First-principles data

| compound | space group | system | measured | method | net magnetization [μB/atom] |
|---|---|---|---|---|---|
| cubic GaV4S8 | F-43m, #216 | -0.8% biaxial strain in the (110) plane | unstrained GaV4S8 (F-43m): saturation moment per atom = 0.062 μB | PBEsol | 0.3 |
| tetragonal Ni6CoMn | P4/mmm, #123 | +1.6% biaxial strain in the (001) plane, other dimensions held | - | PBE | 1.1 |
| LuRhCo | Imma | - | - | RPBE | 0.3 |
| monoclinic MnMgSeTe | Pm, #6 | +2% uniaxial strain along [001], other dimensions held | - | PBEsol | 0.0 |